bare Cu(111) surface, surface Cu atom (bonded to 9 Cu, and to Cl and Ta of the adsorbate; 0.1 Å above the adsorbate-free surface's top heavy atom; one of 3 alike) beside the adsorbed product of the step TaCl5 → TaCl4* + Cl*, surface concentration Γ = 1.14 nm⁻² by PBEsol ΔSCF on r2SCAN+rVV10 geometries (remark: its lab check passed, but had no case like this; the product may have lower forms) => core-level Cu 2p3/2 binding energy (from the Fermi level, calibrated to one measured line) 932.64 eV, core-level Cu 2p3/2 binding-energy shift (relative to the substrate's own line) -0.17 eV